formula  space group  system  method  remark  substitution energy [eV]
Ag₂Se₃Sn  Fdd2  manganese-on-silver substitution (MnAg) (site 1 of 3), on 1 of 8 sublattice sites  MS-PBEl  doubtful: it includes the strain energy of another functional's geometry  -0.46
AlPd₄Sr₂Zn₃  P4̄m2  indium-on-aluminum substitution (InAl), on 1 of 4 sublattice sites  optB88-vdW  doubtful: it includes the strain energy of another functional's geometry  0.45
ilmenite CdSnO3  R-3  Y substituting for Sn, 1 in 8  PBEsol  -  -2.28
BeGeAs2  I-42d  Se substituting for As, 1 in 20  PBEsol  -  0.41
hashemite (barium chromate)  -  vanadium-on-chromium substitution, on 1 of 8 sublattice sites  r2SCAN+rVV10  doubtful: it includes the strain energy of another functional's geometry  0.23
Ag₂Ca₃P₄Zn₂  P3̄m1  yttrium-on-calcium substitution (YCa) (next to 3 Ag, 6 P and 3 Zn), on 1 of 9 sublattice sites  PBEsol  -  0.05
Au₃CuLa₂  Pmm2  platinum-on-gold substitution (PtAu) (next to 3 Au), on 1 of 12 sublattice sites  HSE06  -  -0.59
Al₃GaMg₂O₈  R3m  nitrogen-on-oxygen substitution (NO) (next to 3 Al and 1 Mg), on 1 of 32 sublattice sites  r2SCAN  -  6.20